DFT results

1. the reaction Ta(CH3)3* → Ta(CH3)2* + CH3* on Al-terminated Al3Ta(110): rev-vdW-DF2 (remark: the saddle has no imaginary mode on a rigid slab) Ta-C distance in the transition state (breaking bond) 4.11 Å, net Bader charge on the adsorbate in the transition state -1.15 e, zero-point correction to the forward barrier -0.05 eV
2. splitting of surface-bound Ta(CH$_3$)$_2$NCl$_2$ into surface-bound Ta(CH$_3$)NCl$_2$ and CH$_3$ on the nitrogen-terminated (10-11) face of the epsilon phase of TaN: rev-vdW-DF2 Ta-C distance in the transition state (breaking bond) 3.37 Å, magnitude of the transition state's imaginary frequency (rigid slab) 68 cm-1, net Bader charge on the adsorbate in the transition state -1.41 e, zero-point correction to the forward barrier -0.05 eV